Formula	Functional	Remark	log10(k_des/s⁻¹) at 200 °C	log10(k_des/s⁻¹) at 300 °C	log10(k_des/s⁻¹) at 400 °C
Pt(CH3)3Cp adsorbed on Pt(111)	detailed balance with unit sticking on optB88-vdW//rev-vdW-DF2	the same calculation in rev-vdW-DF2 missed its lab check on binding energies	4.8	7.1	8.7
adsorbed CH₃I on Al-terminated NiAl(100)	detailed balance with unit sticking on RPBE//rev-vdW-DF2	the same calculation in rev-vdW-DF2 missed its lab check on binding energies	13.1	13.3	13.4
SiH₃N(C(CH₃)(NCH₃))(CH₃) adsorbed on the mixed Co/Si-terminated CoSi₂(110) surface	detailed balance with unit sticking on r2SCAN+rVV10//rev-vdW-DF2	the same calculation in rev-vdW-DF2 missed its lab check on binding energies; some starts fell apart, so it may be short-lived	7.6	9.7	11.2
CH₃CH₂CH₂N(CH₃)CH₃(ads) on the mixed Ni–Si termination of NiSi(010) (unit cell edges b < a < c)	detailed balance with unit sticking on r2SCAN+rVV10//rev-vdW-DF2	the same calculation in rev-vdW-DF2 missed its lab check on binding energies	2.8	5.4	7.2